DFT results

amorphous Si3N4 with surface densities of 4.3 NH2 and 4.3 NH per nm², reaction N-H* + HfCp(NMe2)3 → N-Hf(C5H5)(NMe2)2* + HNMe2 (HfCp(NMe2)3 = (cyclopentadienyl)tris(dimethylamido)hafnium) at a full inhibitor layer of 1,2,4-triazole (bound by triazole + NH2* → C2H2N3* + NH3; 3.4 per nm²), less one molecule per cell,, 1.16 nm² cell, gas at 10 Pa by transition-state theory on rev-vdW-DF2//r²SCAN+rVV10 (remark: not checked against measurements; a lower path may exist; an unconfirmed saddle; its edge-sharing tetrahedra may be unusually reactive; one patch of a glass that a learned potential made; the slab has a lower form; with estimated vibrations) → log10 of the net rate per site in s⁻¹, ignoring competing reactions (150 °C) -13.4, log10 of the net rate per site in s⁻¹, ignoring competing reactions (250 °C) -11.9, log10 of the net rate per site in s⁻¹, ignoring competing reactions (350 °C) -10.9
amorphous SiO2 with 4.1 OH/nm², reaction [C7H17NO2Si]H* + HfCl4 → [C7H17NO2Si]HfCl3* + HCl at a full inhibitor layer of (3-aminopropyl)triethoxysilane (bound by APTES + H* → SiC7H18NO2* + C2H6O; 1.4 per nm²), 1.45 nm² cell, gas at 10 Pa by transition-state theory on r²SCAN+rVV10 (remark: not checked against measurements; from a constrained structure, not a true saddle; one patch of a glass that a learned potential made; the products lie above the transition state; the slab has a lower form; with estimated vibrations) → log10 of the net rate per site in s⁻¹, ignoring competing reactions (150 °C) -5.3, log10 of the net rate per site in s⁻¹, ignoring competing reactions (250 °C) -4.0, log10 of the net rate per site in s⁻¹, ignoring competing reactions (350 °C) -3.2